Calculated properties

(CH3)_Te in free-standing monolayer 2H-MoTe2; HSE06 (remark: the same atoms are lower as another defect; not checked against measurements); formation energy when neutral (from graphite, H2 gas and solid Te) 2.25 eV